compound  symmetry  functional  result  experiment
Al3O3(PO4)  R3m, rhombohedral  r²SCAN  bulk modulus 188 GPa  -
CaTi2O4  Cmcm, orthorhombic  HSE06  calculated band gap 2.02 eV  -
cubic Y2O3  Ia-3  r²SCAN+U  energy of formation -3.96 eV/atom  formation enthalpy -1905 kJ/mol, or -3.949 eV/atom (cubic, 298 K)
Zr5CN4  C2/m  r²SCAN  energy of formation -1.78 eV/atom  -